DFT results

Calculations on diffusion of the interstitial H along the (11-21) twin boundary in WC-type TaN with r2SCAN (remark: not checked against measurements) yield an E_seg relative to the same defect in bulk TaN (negative = bound) of -0.16 eV.